When TaTiAl6 (Cmmm, no. 65) is calculated with EAM (force field), the modulus of rigidity (Hill average) is 21.06 GPa, the Hill-averaged Young's modulus is 58.87 GPa, the largest normal-mode wavenumber at the simulation cell's Brillouin-zone center is 302.8 cm^-1, the Poisson's ratio ν_H in the Hill approximation is 0.397, the longitudinal sound velocity v_l (polycrystalline) is 5.059 km/s and the transverse wave speed c_T in a polycrystalline solid is 2.088 km/s.